DD-PBE0 on HSE06 geometries run on baddeleyite (ZrO2), Cl–C complex (Cl_O–C_O), charge 0, spin 1/2, on the O site with 4 Zr at a mean 2.21 Å and the O site with 3 Zr at a mean 2.09 Å, about C1 symmetry, nucleus: Zr with 6 O at 2.07 to 2.36 Å and 1 C at 2.21 Å, 2.21 Å from the atom with the most spin (remark: this charge is never the stable one; the isotropic part is numerically unsure by about 3 MHz; the isotropic part lacks core polarization) finished: ⁹¹Zr isotropic hyperfine coupling constant = -108 MHz
PBEsol on HSE06 geometries run on monoclinic HfO2 [P2_1/c], Zr–Ca complex (Zr_Hf–Ca_Hf), charge -1, spin 1/2, about C1 symmetry, nucleus: Zr with 7 O at 1.95 to 2.30 Å, part of the defect, 3.83 Å from the atom with the most spin (remark: this charge is never the stable one; the isotropic part is numerically unsure by about 3 MHz; the isotropic part lacks core polarization) finished: ⁹¹Zr isotropic hyperfine coupling constant = 0.22 MHz
r2SCAN on HSE06 geometries run on zircon-type ZrSiO4, Si vacancy defect, charge 0, spin 1, about C1 symmetry, nucleus: Zr with 8 O at 2.03 to 2.46 Å, 3.39 Å from the atom with the most spin (remark: a lower, rearranged state exists; the state is in doubt; the isotropic part is numerically unsure by about 3 MHz; the isotropic part lacks core polarization; in a test radical the isotropic part was over 25% off the all-electron value) finished: ⁹¹Zr isotropic hyperfine coupling constant = -2.62 MHz
hybrid DFT (HSE06) run on HfZrO4 [Pc], Zn on Hf's site, polar orthorhombic phase, Hf and Zr in alternate (001) planes, charge -1, spin 1/2, about C1 symmetry, nucleus: Zr with 7 O at 2.01 to 2.28 Å, 2.28 Å from the atom with the most spin (remark: this charge is never the stable one; the isotropic part is numerically unsure by about 3 MHz; the isotropic part lacks core polarization) finished: ⁹¹Zr isotropic hyperfine coupling constant = 8.91 MHz
hybrid DFT (HSE06) run on cubic Y2O3, Zr–Al complex (Zr_Y–Al_Y), charge 0, spin 1/2, on the Y site with 6 O at a mean 2.28 Å and the Y site with 6 O at a mean 2.28 Å, about C1 symmetry, nucleus: Zr with 6 O at 2.01 to 2.23 Å, part of the defect, 6.01 Å from the atom with the most spin (remark: hardly checked against measurements for such a metal; the isotropic part is numerically unsure by about 3 MHz; the isotropic part lacks core polarization) finished: ⁹¹Zr isotropic hyperfine coupling constant = -0.22 MHz